orthorhombic ordered CuCl0.6Br0.4 [Immm] by PET-OMat-S (machine-learned potential) (remark: without LO-TO splitting) → highest-frequency Γ mode without LO–TO splitting 173 1/cm
trigonal PtTe4V [P-3m1] by PET-OMat-S (machine-learned potential) (remark: without LO-TO splitting) → highest-frequency Γ mode without LO–TO splitting 217 1/cm
PtAgCu2 [P2] by MACE-MPA-0 (machine-learned potential) (remark: without LO-TO splitting) → highest-frequency Γ mode without LO–TO splitting 212 1/cm
NiAs-type STi, +3% uniaxial strain along [11-20], other dimensions held by SevenNet-0 (machine-learned potential) (remark: without LO-TO splitting) → highest-frequency Γ mode without LO–TO splitting 374 1/cm